Computed values

Calculations on C₁₆H₁₈S₂ (P1̄) with r2SCAN+rVV10 shifted to the HSE06 gap yield a refractive index in the long-wavelength limit of 1.82, a high-frequency dielectric constant ε_∞ of 3.32, a refractive index at 589 nm of 1.87, a long-wavelength birefringence of 0.338, a 589 nm birefringence of 0.387 and an Abbe number V_d of 23.
Calculations on LiBi₂MnO₆ (R3) with r2SCAN+U shifted to the HSE06 gap yield a refractive index in the long-wavelength limit of 2.67, a high-frequency dielectric constant ε_∞ of 7.14, a refractive index at 589 nm of 2.84, a long-wavelength birefringence of 0.174, a 589 nm birefringence of 0.503 and a lowest photon energy with direct absorption coefficient α_dir ≥ 1 μm⁻¹ of 1.38 eV.
Calculations on Cs₂RbPaF₈ (I4̄m2) with r2SCAN shifted to the HSE06 gap yield a refractive index in the long-wavelength limit of 1.50, a high-frequency dielectric constant ε_∞ of 2.24, a refractive index at 589 nm of 1.51, a long-wavelength birefringence of 0.000, a 589 nm birefringence of 0.000 and an Abbe number V_d of 65.
With r2SCAN shifted to the HSE06 gap, we obtain for EuYCuSeS2 (Cmcm) a refractive index in the long-wavelength limit of 2.61, a high-frequency dielectric constant ε_∞ of 6.82, a refractive index at 589 nm of 2.46, a long-wavelength birefringence of 0.151, a 589 nm birefringence of 0.051 and a lowest photon energy with direct absorption coefficient α_dir ≥ 1 μm⁻¹ of 1.51 eV.
With r2SCAN+rVV10 shifted to the HSE06 gap, we obtain for PbTcO₄Cl (C2/m) a refractive index in the long-wavelength limit of 2.11, a high-frequency dielectric constant ε_∞ of 4.44, a refractive index at 589 nm of 2.22, a long-wavelength birefringence of 0.137, a 589 nm birefringence of 0.168 and an Abbe number V_d of 12.
Calculations on zirconium tetrachloride (P2/c) with r2SCAN+rVV10 shifted to the HSE06 gap yield a refractive index in the long-wavelength limit of 1.90, a high-frequency dielectric constant ε_∞ of 3.62, a refractive index at 589 nm of 1.95, a long-wavelength birefringence of 0.089, a 589 nm birefringence of 0.103 and an Abbe number V_d of 24.
Calculations on MgInAlTe₄ (I4̄) with r2SCAN+rVV10 shifted to the HSE06 gap yield a refractive index in the long-wavelength limit of 2.67, a high-frequency dielectric constant ε_∞ of 7.14, a refractive index at 589 nm of 3.01, a long-wavelength birefringence of 0.030, a 589 nm birefringence of 0.056 and a lowest photon energy with direct absorption coefficient α_dir ≥ 1 μm⁻¹ of 2.41 eV.
Calculations on NiGaCrO4 (Imma) with r2SCAN+U shifted to the HSE06 gap yield a refractive index in the long-wavelength limit of 2.02, a high-frequency dielectric constant ε_∞ of 4.09, a refractive index at 589 nm of 2.06, a long-wavelength birefringence of 0.035, a 589 nm birefringence of 0.039 and an Abbe number V_d of 34.